| crystal | case | method | remark | proportion of N 2p character in the extra electron's orbital at the fragmented anion geometry [%] | proportion of O 2p character in the extra electron's orbital at the fragmented anion geometry [%] | proportion of P 3p character in the extra electron's orbital at the fragmented anion geometry [%] | proportion of C 2p character in the extra electron's orbital at the fragmented anion geometry [%] | √⟨r²⟩ for the orbital holding the added electron in the fragmented anion [Å] |
|---|---|---|---|---|---|---|---|---|
| gaseous PMe2(NCO) | name: (isocyanato)dimethylphosphine | ωB97M-V//ωB97X-D3(BJ) | the ion is at best metastable | 39 | 28 | 23 | 7 | 2.3 |